Computed values

DFT-r2SCAN predicts that SrCo2Ga (R-3m) has a largest spin magnetic moment in an atom-centered sphere of 1.67 μB. r2SCAN shifted to the HSE06 gap predicts that Cs3Ba(PO4)2 (C2/m, No. 12) has a refractive index n (λ → ∞) of 2.89, a high-frequency dielectric constant of 8.38, an index of refraction n for 589 nm light of 1.83, a birefringence Δn at long wavelengths of 2.587, a birefringence Δn at 589 nm of 0.338 and a photon energy hν at the 1 per micron onset of direct absorption of 0.46 eV. DFT-r2SCAN gives KAlAs2O7 (P-1, No. 2) a bandgap (r2SCAN, SOC not included) of 4.21 eV. r2SCAN+rVV10 predicts that La4BiTeSe2 (P2/m, No. 10) has an ε1 at 633 nm of 4.5 and an ε2 at 633 nm of 4.4.